{"compound": "bixbyite indium oxide", "system": "point defect Cr_In, charge 0, spin 3/2, on the In site with 6 O at a mean 2.18 Å, about S6 symmetry, nucleus: In with 6 O at 2.13 to 2.24 Å, 3.81 Å from the atom with the most spin, mean of 6 alike", "method": "DD-PBE0 on HSE06 geometries", "remark": "the isotropic part lacks core polarization", "A_iso(¹¹⁵In) [MHz]": 10.7, "anisotropic ¹¹⁵In hyperfine interaction constant b (A∥ = a + 2b) [MHz]": 0.48}
{"compound": "IGZO", "space_group": "No. 10", "system": "point defect Zn_In, Ga and Zn ordered in rows, charge +1, spin 1, on the In site with 6 O at a mean 2.19 Å, about Cs symmetry, nucleus: In with 6 O at 2.16 to 2.23 Å, 3.86 Å from the atom with the most spin, mean of 2 alike", "method": "DD-PBE0 on HSE06 geometries", "remark": "the isotropic part lacks core polarization", "A_iso(¹¹⁵In) [MHz]": -25.8, "anisotropic ¹¹⁵In hyperfine interaction constant b (A∥ = a + 2b) [MHz]": -0.28}